| Compound | Space group | System | Functional | Result |
|---|---|---|---|---|
| 3R-NbS2 | - | sheet, 1 layer | rev-vdW-DF2 | DOS within ~0.2 eV of E_F 0.864 states/eV per atom |
| AgO | P42/mmc | N substituting for O, 12.5% N | DFT (r2SCAN) | unit-cell parameter a 3.223 angstrom; lattice parameter c 5.535 angstrom; ⟨d⟩ from the doped site to its 4 NNs 2.098 angstrom; relative variation of the volume per atom -1.014 % |
| trigonal TiAsCl | No. 156 | - | rev-vdW-DF2 | calculated E_g (direct) 0.863 eV |
| monoclinic intermetallic TaW | No. 10 | niobium dopant on a tantalum site (next to 2 Ta and 6 W), 1 in 16 | DFT (r2SCAN) | unit-cell parameter a 2.810 angstrom; unit cell dimension b 4.571 angstrom; lattice parameter c 10.51 angstrom; ⟨d⟩ from the doped site to its 8 NNs 2.782 angstrom; relative variation of the volume per atom -0.014 % |
| ScAl3N4 | Cm | (010) surface, 8.0 Å film | optB88-vdW | calculated E_g (direct) 2.595 eV |
| SnSSe | - | sheet | DFT-PBEsol | calculated band gap E_g 0.91 eV |
| monoclinic Rb3KF2Cl2 | No. 6 | - | DFT (r2SCAN) | calculated band gap E_g 5.28 eV |
| rhombohedral scandium tantalum carbide (ScTaC2) | No. 166 | - | DFT-PBEsol | ΔE_f -0.75 eV per atom |